Calculations on fcc gold(111) (4.7 Å thin film) with revPBE yield a N(E) within ~0.2 eV of EF of 0.309 states/eV per atom.